Ta<sub>2</sub>Nb in #164, (10-10) facet, 8.0 Å film / WC / density of states within about 0.2 eV of the Fermi level: 1.504 states/eV per atom
Zr<sub>8</sub>Au in #139, (101) facet, 11.6 Å film / r²SCAN / density of states within about 0.2 eV of the Fermi level: 1.240 states/eV per atom
Ti2Al5 in C2/m, (100) surface, 11.3 Å film / LDA / density of states within about 0.2 eV of the Fermi level: 0.820 states/eV per atom
Pt<sub>2</sub>NiCuAl<sub>6</sub> in #8, (010) facet, 4.1 Å film / HSE (remark: doubtful) / density of states within about 0.2 eV of the Fermi level: 0.363 states/eV per atom
Pt<sub>4</sub>Cu<sub>3</sub>Sn in #139 / optB88-vdW / density of states within about 0.2 eV of the Fermi level: 0.337 states/eV per atom
Pd<sub>2</sub>Al, (001) slab, about 15 Å thick, with Au for the outermost Pd / HSE (remark: doubtful) / density of states within about 0.2 eV of the Fermi level: 0.256 states/eV per atom
Ti<sub>2</sub>Co<sub>3</sub>Ge in #194, (10-10) facet, 12.5 Å film / HSE / density of states within about 0.2 eV of the Fermi level: 0.557 states/eV per atom
Pt<sub>3</sub>In in #139 / r²SCAN+SOC / density of states within about 0.2 eV of the Fermi level: 0.771 states/eV per atom / mean Fermi velocity: 3.296 10⁵ m/s
Fe<sub>6</sub>SiGe<sub>2</sub> in #189, (10-10) facet, 16.7 Å film / HSE / density of states within about 0.2 eV of the Fermi level: 0.351 states/eV per atom / spin polarisation near the Fermi level: -28.21 % / largest spin moment on one atom: 3.036 μB
Mo<sub>2</sub>O<sub>3</sub>, (10-11) slab, about 10 Å thick / GGA-PBEsol / density of states within about 0.2 eV of the Fermi level: 0.358 states/eV per atom
La<sub>3</sub>Cu in #123, (110) facet, 7.7 Å film / optB88-vdW (remark: doubtful) / density of states within about 0.2 eV of the Fermi level: 1.442 states/eV per atom
Ag<sub>4</sub>CuIn in #156, (11-20) facet, 5.9 Å film / r²SCAN (remark: doubtful) / density of states within about 0.2 eV of the Fermi level: 0.355 states/eV per atom
Mg2Tl in P-62m, (10-10) surface, 7.0 Å film / GGA-PBEsol (remark: doubtful) / density of states within about 0.2 eV of the Fermi level: 0.333 states/eV per atom
MgHfBi in #129, (100) facet, 6.5 Å film / r²SCAN / density of states within about 0.2 eV of the Fermi level: 0.611 states/eV per atom
Au<sub>2</sub>In in #140, (101) facet, 9.1 Å film / r²SCAN+D3(BJ)-ATM / density of states within about 0.2 eV of the Fermi level: 0.325 states/eV per atom
Ba<sub>3</sub>MnN<sub>3</sub> in #176, (0001) facet, 13.6 Å film / r²SCAN / density of states within about 0.2 eV of the Fermi level: 0.327 states/eV per atom / spin polarisation near the Fermi level: 90.66 % / largest spin moment on one atom: 1.304 μB